Simulation summary

* CH₃NH₂* dissociating to CH₃* + NH₂* on Al/Cu-terminated θ-CuAl₂ (101): rev-vdW-DF2 (remark: this method missed its lab check) activation barrier from the adsorbed reactant 1.69 eV, energy of the transition state relative to the gas-phase reactant 0.63 eV
* SiCl₄* → SiCl₃* + Cl* on a RuSi(110) slab (CsCl type, Ru/Si-terminated) with a preadsorbed Cl coverage of 6.2 nm⁻², A = 0.97 nm²: RPBE//rev-vdW-DF2 (remark: the search may have missed a lower arrangement of the layer; DFT didn't follow the whole path; the reactant is unbound in this method, so this means little) activation barrier from the adsorbed reactant 2.90 eV
* Pca2₁ HfO₂ with 12.5% Ti on the cation sites, (001) film, biaxial strain ε = +2%, one Hf₂₈Ti₄O₆₄ quasirandom cell, lowest-lying unconstrained +P to −P path found, 32 f.u.: r2SCAN+rVV10 (remark: not checked against measurements; the path passes a structure below both polar states; its saddle is one of uniform reversal) switching barrier 0.6 meV per formula unit
* surface reaction HCOOH(ads) → COOH(ads) + H(ads) on Cp-covered Rh(111) (1.3 Cp nm⁻²), A = 1.57 nm²: rev-vdW-DF2 C-H distance in the transition state (breaking bond) 1.16 Å, magnitude of the transition state's imaginary frequency (rigid slab) 257 cm-1, net Bader charge on the adsorbate in the transition state -0.31 e, zero-point correction to the forward barrier -0.07 eV
* amorphous In-Ga-O with In:Ga = 1:5, O atom (bonded to 3 Ga; 3.75 Å from the defect) at an O vacancy (charge +2; the missing O was bonded to 3 Ga; nearest metals Ga at 2.1 Å, Ga at 2.3 Å, Ga at 2.7 Å, Ga at 2.7 Å and Ga at 3.8 Å): DFT-r2SCAN (remark: not checked against measurements; a learned potential made the glass; without the cell's charged background, about 0.2 eV higher per unit of positive charge; with the core hole its sign may differ) initial-state O 1s binding-energy shift (relative to its element's mean in the defect-free film) -0.20 eV, initial-state O 1s binding-energy shift (relative to the same atom without the defect) -0.14 eV
* Si diffusing along a symmetric Σ5 (310)[001] tilt boundary in BCC tungsten: RPBE (remark: the same calculation in r2SCAN missed its lab check) activation energy including any defect formation (along [001]) 2.33 eV, activation energy including any defect formation (along [1-30]) 2.33 eV, activation energy in the easiest direction minus the bulk's -2.36 eV, activation energy in the easiest direction minus the bulk's, plus the segregation energy -3.40 eV
* wurtzite gallium(III) nitride (P6₃mc, no. 186), Mg_Ga-Mn_Ga, ground-state configuration in each charge state: DFT-r2SCAN (remark: not checked against measurements) lowest principal value of the elastic dipole (positive if it expands the crystal) (charge 0) -0.7 eV, middle principal value of the elastic dipole (positive if it expands the crystal) (charge 0) 1.5 eV, highest principal value of the elastic dipole (positive if it expands the crystal) (charge 0) 7.1 eV
* amorphous Ga2O3, O atom (bonded to 3 Ga at 1.87 to 2.02 Å), defect-free, quenched sample 5: HSE06 on r2SCAN geometries (remark: such values missed their lab check; a learned potential made the glass; the sign means little, as η is near 1) quadrupole coupling C_Q of ¹⁷O -3.14 MHz
* low-cristobalite SiO₂(101) with 4.9 single silanol groups per square nanometre, reaction O-Co(iPr-amd)* + H2S → O-Co(SH)* + HiPr-amd (co-reactant's ligand exchange; following O-H* + Co(iPr-amd)2 → O-Co(iPr-amd)* + HiPr-amd; the grafted Co is bonded to one O and one OH of the surface; iPr-amd = N,N'-diisopropylacetamidinato), surface supercell of 1.63 nm²: r2SCAN+rVV10 (remark: this method missed its lab check on barriers; the reference surface isn't in its lowest form; the reference surface relaxed to a lower form) activation barrier (from the adsorbed state) 0.14 eV, transition-state energy (relative to the separated reactants) -0.36 eV, reverse barrier (from the adsorbed products) 0.60 eV, overall barrier (largest rise from any state to a later one, desorption included) 1.28 eV
* product complex for the gas-phase protonolysis reaction Mo(CH₃O)₂F₄ + CH₃OH → Mo(CH₃O)₃F₃ + HF, 2S+1 = 1: r2SCAN-D4//ωB97X-D3(BJ) (ωB97X-V for some structures) (remark: not checked against measurements) enthalpy at 298 K relative to the separated reactants -38.6 kJ/mol
* adsorbed zinc cluster of 4 atoms on clean MgO(100), before reaction with the surface: rev-vdW-DF2 (remark: the same calculation in r2SCAN+rVV10 missed its lab check) energy of the heaped or upright form less the flat-lying form -0.25 eV
* reaction Hf(N(CH3)2)2CpN* → Hf(N(CH3)2)CpN* + N(CH3)2* on Hf/N-terminated HfN(100): RPBE//rev-vdW-DF2 activation barrier from the adsorbed reactant 0.53 eV
* reaction AlH3(N(CH3)3)* → AlH2(N(CH3)3)* + H* on Al-terminated γ-TiAl(110) precovered with 7.3 Br per nm², A = 1.37 nm²: harmonic transition-state theory on r2SCAN+rVV10//rev-vdW-DF2 (remark: the same calculation in rev-vdW-DF2 missed its lab check on clean surfaces' barriers; the surface itself rearranges; the layer rearranges into a lower form than its reference; an adsorbed state may be short-lived; it may split as it lands; the layer has a lower arrangement that the search missed; counts from the reactant's rearranged layer; the top may be too high, as its layer is in a higher form than the reactant's; may include a further rebuilding of the surface; the slab's lower magnetic state isn't used; may be too fast, as any rise to the separated fragments isn't counted) log10 of the forward rate constant in s⁻¹ (200 °C) 10.0, log10 of the forward rate constant in s⁻¹ (300 °C) 10.5, log10 of the forward rate constant in s⁻¹ (400 °C) 10.9
* monoclinic HfO₂(001) after fluorination, with 7.6 F atoms/nm² in bridge sites, Cl atom (in Cl3Si; bonded to Si; one of 2 alike) of reacted SiCl4 (split into Cl3Si (on Hf and O) and Cl (on Hf)), at a coverage of 0.95/nm²: HSE06 ΔSCF on r2SCAN+rVV10 geometries (remark: its lab check passed, but had no case like this; one of several forms of this termination; the surface is metastable, as it has a lower form; other products may be lower) core-level Cl 2p3/2 binding energy (from the vacuum level of the adsorbate-free surface, calibrated to one measured line) 205.66 eV
* In-N hydrolysis step in acidic wet etching of InN (modeled by the InF₂(H₂O)-NHIn(OH)₂(H₂O) cluster) with aqueous H₃O⁺, reactants plus 3 explicit H2O, etchant conc. 1 M, hydrolysis route: LC-ωPBE-D3(BJ)/SMD//B3LYP-D4 (remark: this method missed its lab check; the metal has fewer neighbors than in many solids, so may react far more easily than its film; the metal may hold too few waters; ωB97M-V's barriers on metals are below measured ones; forms with a further bridge, which can be much lower, were left out) Gibbs energy barrier at 25 °C (largest rise from the reactants or any minimum reached first) 77.8 kJ/mol, log10 of the Eyring rate per bond in s⁻¹ (25 °C, 1 mol/L of etchant) -0.8
* amorphous In-Ga-Zn-O (In:Ga:Zn = 5:1:3), Zn atom (bonded to 5 O; 3.31 Å from the defect) at an O vacancy (charge +2; the missing O was bonded to 1 In, 1 Ga and 1 Zn; nearest metals Ga at 1.8 Å, Zn at 2.1 Å, In at 2.4 Å, Zn at 3.3 Å and In at 3.4 Å): LAK on r2SCAN geometries (remark: such values missed their lab check; a learned potential made the glass; the sign means little, as η is near 1) quadrupole coupling C_Q of ⁶⁷Zn -23.3 MHz
* surface reaction Si(CH₃)₃(OC(CH₃)(CHC(CH₃)(O)))(ads) → acac(ads) + Si(CH₃)₃(ads) on Co(0001), acac: acetylacetonate: rev-vdW-DF2 (remark: this method missed its lab check) activation barrier from the adsorbed reactant 1.09 eV, energy of the transition state relative to the gas-phase reactant -0.84 eV
* rock-salt MgO with 2 Ge for Mg and 2 Mg vacancies in 16 formula units, lowest arrangement found, stress-free, space group P4mm, pseudocubic axes a ≤ b ≤ c, single domain at 0 K and fixed strain: r2SCAN+rVV10 with PBEsol's Born charges and ε∞ (remark: this method missed its lab check; functionals disagree over twofold along one direction; functionals disagree on whether it's polar; the cell is polar, so this may be a frozen ferroelectric's response; r2SCAN+rVV10 misses the rise in permittivity seen in real (Be,Mg)O films) mean static permittivity 39.2, static permittivity along a 99.6, static permittivity along b 9.05, static permittivity along c 9.05
* reaction cyclo[C(CH3)(NCH3)N(CH3)SiH]* → SiHC(CH3)(NCH3)2* on Ni/Si-terminated NiSi(010) (axes b < a < c): rev-vdW-DF2 Si-N distance in the transition state (breaking bond) 2.45 Å, magnitude of the transition state's imaginary frequency (rigid slab) 204 cm-1, net Bader charge on the adsorbate in the transition state -1.03 e, zero-point correction to the forward barrier -0.04 eV
* ScF₃ (100) facet at its site of sixfold coordination, reaction Sc* + pyridine(g) → Sc(py)* (py = pyridine) at a top Sc atom (originally bonded to 6 F), cell area 1.62 nm²: rev-vdW-DF2//r2SCAN+rVV10 (remark: not checked against measurements; a state may be metastable) reaction energy of the ligand's uptake -1.22 eV
* Zn on Hf's site near the interface of amorphous HfO2 on amorphous InGa3Zn2O8, 5.6 Å into the amorphous HfO2 from interface 2, at a site bonded to 7 O: TASK (remark: one site in one model; the glass itself may hold the carrier; includes a wider rearrangement of the stack; involves a charge at which the stack's own anions bond to each other; not converged with the cell's size; the same calculation in HSE06 missed its lab check) transition level above valence band of amorphous InGa3Zn2O8 (0/-2) 0.32 eV
* SiO₂ on strained Si₀.₇₅Ge₀.₂₅(110) lattice-matched in plane to Si, Si atom (bonded to 3 Si at 2.33 to 2.35 Å; 0.0 Å from the defect's centre; 0.5 Å into the Si0.75Ge0.25 from the interface) at a Si dangling bond (backed by three Si, a centre of the Pb family) (charge -1; 0.5 Å into the Si0.75Ge0.25 from the interface) in a stack: HSE06 ΔSCF (remark: atoms' shifts narrowly missed their lab check; one small model of the interface; the frozen core made Si's shifts 12% too large in test molecules) core-level Si 2p binding-energy shift (relative to the same atom without the defect) -1.53 eV
* reaction chd* → cyclo[CH2CHCHCHCHCH]* + H* on Si/Ti-terminated Ti5Si3(0001), chd: 1,3-cyclohexadiene: harmonic transition-state theory on RPBE//rev-vdW-DF2 (remark: the program warned about an electronic state) log10 of the forward rate constant in s⁻¹ (200 °C) 7.0, log10 of the forward rate constant in s⁻¹ (300 °C) 8.2, log10 of the forward rate constant in s⁻¹ (400 °C) 9.1, log10 of the backward rate constant in s⁻¹ (300 °C, per site at unit coverages) -0.2, log10 of the reaction probability per collision from the gas (300 °C) -2.7
* baddeleyite (zirconium oxide), Mg_Zr-Ta_Zr, ground-state configuration in each charge state: DFT-HSE06 (remark: not checked against measurements) change in formation energy at a hydrostatic volume change of -1.5% (charge -1, Fermi level at the valence band top) -62 meV, change in formation energy at a hydrostatic volume change of +1.5% (charge -1, Fermi level at the valence band top) 77 meV, change in formation energy at -2% biaxial strain in the (001) plane (charge -1, Fermi level at the valence band top) -134 meV, change in formation energy at +2% biaxial strain in the (001) plane (charge -1, Fermi level at the valence band top) 117 meV, change in formation energy at -1% strain under uniaxial stress along [100] (charge -1, Fermi level at the valence band top) 12 meV, change in formation energy at +1% strain under uniaxial stress along [100] (charge -1, Fermi level at the valence band top) -9 meV